Simulation summary

Crystal & System & Method & Remark & Result \\
\hline
InGaZnO₄ in the amorphous phase & Zn atom (neighbours O at 1.89, 1.95, 2.01 and 2.04 Å; nearest metal In at 2.99 Å; 3.77 Å from the defect) at interstitial H (charge +1; as a hydroxyl; nearest metals Ga at 2.3 Å, In at 2.6 Å, Ga at 2.6 Å, Zn at 2.7 Å and Ga at 2.9 Å) & LAK ΔSCF on r2SCAN geometries & not checked against measurements; a learned potential made the glass; without the cell's charged background, about 0.2 eV higher per unit of positive charge & Zn 2p binding energy relative to the average for zinc in the defect-free film -0.25 eV \\
CH₃CC* dissociation to CH₃* + C2* on RuAl(100)-Al & - & optB88-vdW//rev-vdW-DF2 & not checked against measurements & ΔEr (each adsorbed species calculated separately) 0.14 eV \\
a-Si₃N₄ with 4.3 NH₂/nm² and 4.3 NH/nm² & inhibitor layer of benzenethiol (bound by PhSH + NH2* → C6H5S* + NH3), 1.16 nm² surface unit cell & optB88-vdW//r2SCAN+rVV10 & r2SCAN+rVV10 missed its lab check on layers' densities and losses; one patch of a glass that a learned potential made; the slab has a lower form; this layer may not form & saturation coverage, until sites run out or further molecules gain over 0.6 eV less than the first 3.4 molecules per nm² \\
bare Ir(111) surface & surface Ir atom (bonded to 9 Ir, and to Cl and W of the adsorbate; 0.2 Å above the adsorbate-free surface's top heavy atom; one of 2 alike) beside reacted WCl6 (split into Cl5W (on Ir) and Cl (on Ir)), surface coverage 0.98 nm⁻² & r2SCAN on r2SCAN+rVV10 geometries & other products may be lower & ground-state Bader charge of Ir -0.01 e; Bader charge on core-ionised Ir, counting the hole's positive charge -0.16 e \\